DFT results

At the WC level, Rh2ZnMg in P4/mmm shows a density of states within about 0.2 eV of the Fermi level of 0.760 states/eV per atom and a mean Fermi velocity of 4.417 10⁵ m/s. According to HSE06, Sc4IrZn3 in P4/mmm has a density of states within about 0.2 eV of the Fermi level of 0.452 states/eV per atom, a shear modulus (Hill average) of 57.46 GPa, a Young's modulus (Hill average) of 144.0 GPa, an elastic constant C11 of 184.5 GPa, an elastic constant C12 of 35.80 GPa and an elastic constant C13 of 72.69 GPa. At the HSE12s level, alpha-VIr in Cmmm (+2.4% uniaxial strain along [010]) shows a density of states within about 0.2 eV of the Fermi level of 0.142 states/eV per atom, an energy relative to the unstrained cell of 9.512 meV/atom and a uniaxial stress, positive in tension of 9.248 GPa. At the r2SCAN+SOC level, TiMo₂Ru₃ in P4/mmm shows a density of states within about 0.2 eV of the Fermi level of 0.815 states/eV per atom. According to HSE06, Mo2Si in I4/mmm has a density of states within about 0.2 eV of the Fermi level of 0.473 states/eV per atom and a mean Fermi velocity of 5.290 10⁵ m/s. According to WC, LaNi₂Ga₂ in I4/mmm (keeping the LaAg₂Ga₂ lattice) has a density of states within about 0.2 eV of the Fermi level of 0.820 states/eV per atom. According to HISS+SOC, PtZn in P4/nmm has a density of states within about 0.2 eV of the Fermi level of 0.292 states/eV per atom and a mean Fermi velocity of 7.307 10⁵ m/s. At the PBEsol level, Zr₃NiPdCuAl₃ in P6̄ shows a density of states within about 0.2 eV of the Fermi level of 0.601 states/eV per atom, a shear modulus (Hill average) of 59.65 GPa, a Young's modulus (Hill average) of 157.0 GPa, an elastic constant C11 of 214.7 GPa, an elastic constant C12 of 83.97 GPa and an elastic constant C13 of 127.6 GPa.